Computed values

Task: estimate the r2SCAN+rVV10 result for one Pd atom adsorbed on 6% biaxially tensile-strained free-standing pristine monolayer h-BN (at the top of the penetration barrier).
Answer: deformation energy of the sheet 7.34 eV

Q: What does r2SCAN+rVV10 give for one Ni atom on free-standing pristine monolayer 1H-MoS2, at 6% biaxial tension (at the transition state for passing through)?
A: The deformation energy of the sheet is 1.97 eV.

Task: estimate the r2SCAN+rVV10 result for one Ga atom on free-standing pristine monolayer 1T-HfS2 (at the transition state for passing through).
Answer: deformation energy of the sheet 5.76 eV

Q: What does r2SCAN+rVV10 give for one Ne atom on free-standing pristine hexagonal bilayer SiO2 (at the transition state for passing through)?
A: The deformation energy of the sheet is 0.01 eV and the net spin moment is 0.00 μB.

Task: estimate the r2SCAN+rVV10 result for single Ga atom on freestanding pristine monolayer 1H-WS2 (at the top of the penetration barrier).
Answer: deformation energy of the sheet 7.63 eV

Q: What does r2SCAN+rVV10 give for single Sb atom on freestanding 1T-PtSe2 monolayer with two Se vacancies at nearest sites on opposite faces (at the top of the penetration barrier)?
A: The deformation energy of the sheet is 2.65 eV.

Q: What does r2SCAN+rVV10 give for lone titanium atom on a free-standing one-layer GaS membrane with one missing S atom in the top face (at the top of the penetration barrier)?
A: The deformation energy of the sheet is 2.81 eV.

Q: What does r2SCAN+rVV10 give for one Ru atom adsorbed on 2% biaxially tensile-strained free-standing pristine monolayer h-BN (at the top of the penetration barrier)?
A: The deformation energy of the sheet is 10.94 eV.

Q: What does r2SCAN+rVV10 give for one Sb atom on free-standing pristine monolayer InSe (at the transition state for passing through)?
A: The deformation energy of the sheet is 2.87 eV.

Q: What does r2SCAN+rVV10 give for Na single atom + V_Se(top) in free-standing 1H-MoSe2 monolayer (at the top of the penetration barrier)?
A: The deformation energy of the sheet is 4.86 eV.

Task: estimate the r2SCAN+rVV10 result for one Mg atom on free-standing monolayer 1H-WSe2 with O in place of one Se of the upper face (at the transition state for passing through).
Answer: deformation energy of the sheet 5.84 eV